First-principles data

Pbcn W₂C(010)/Pm3̄m MgAg(111) stack by r2SCAN+rVV10 → work of separation (WoS) 2.95 J m-2, minimum interfacial distance 2.21 angstrom, work function difference (W₂C minus MgAg) 0.50 eV
TiN(001) on LiGaO2(100) (β-NaFeO2 structure) by r2SCAN+rVV10 (remark: this method failed its lab check) → interfacial cleavage energy 1.08 J m-2, interfacial work of adhesion (bounded above by 2γ of the metal) 1.08 J m-2, contact angle (CA) 116 deg
Pa3̄ PdSb₂(111)/R3̄m Bi(0001) stack by r2SCAN+rVV10 (remark: the work of separation and contact potential missed their lab checks) → work of separation (WoS) 0.87 J m-2, work function difference (PdSb₂ minus Bi) 0.44 eV
F-43m InAs(100) on F-43m AlSb(100), fit 2 by r2SCAN+rVV10 → interfacial separation energy per unit area 1.96 J m-2
P4̄3m Cu₃TaS₄(100)/I4₁/a BaWO₄(001) stack by r2SCAN+rVV10 → work of separation (WoS) 0.48 J m-2
ζ-Fe2N-structured Mo₂C(101)–Pb(001) interface by r2SCAN+rVV10 → interfacial cleavage energy 1.75 J m-2, interfacial work of adhesion (bounded above by 2γ of the metal) 0.93 J m-2, contact angle (CA) 0 deg
Pm3̄m Sc₃InN(100)/Cmcm TiSi₂(010) stack by r2SCAN+rVV10 (remark: the work of separation and contact potential missed their lab checks) → work of separation (WoS) 2.58 J m-2, work function difference (Sc₃InN minus TiSi₂) -1.51 eV
P6₃/mmc AuSn(101̄1)/Fm3̄m MnO(100) stack by r2SCAN+rVV10 (remark: this method failed a lab check: work of separation) → work of separation (WoS) 0.87 J m-2
R3̄m RbDyO₂(101̄4)/I4̄2d SiO₂(110) stack by r2SCAN+rVV10 → work of separation (WoS) 1.22 J m-2, interface dipole barrier -1.74 eV
BL MnS by r2SCAN+rVV10 (remark: this method failed a lab check: work of separation) → reversible work of separation per unit interface area 0.314 J m-2
Cmc2₁ Si₂N₂O(100)/P4₂/mnm ZnF₂(101) stack by r2SCAN+rVV10 → work of separation (WoS) 2.26 J m-2, interface dipole barrier -0.83 eV
Cmcm YSi(001)/I4̄3d Sc₄C₃(110) stack by r2SCAN+rVV10 (remark: this method failed a lab check: work of separation) → work of separation (WoS) 1.75 J m-2
C2/m NbAs₂(101̄)/P6̄2m TaN(101̄0) stack by r2SCAN+rVV10 → work of separation (WoS) 2.06 J m-2, minimum interfacial distance 2.51 angstrom, work function difference (NbAs₂ minus TaN) 0.60 eV
I41md NbP(001) on I4/m Ga2Te5(101) by r2SCAN+rVV10 (remark: this method failed a lab check: work of separation) → work of separation (WoS) 1.79 J m-2
I4̄2d MgGeAs₂(101)/I4̄2d AgInS₂(101) stack, fit 2 by r2SCAN+rVV10 → interfacial separation energy per unit area 0.88 J m-2, interface dipole potential step -0.80 eV
I4/mmm MoSi2(001) on I41md TaP(001) by r2SCAN+rVV10 (remark: the work of separation and contact potential missed their lab checks) → work of separation (WoS) 3.77 J m-2, work function difference (MoSi₂ minus TaP) 0.22 eV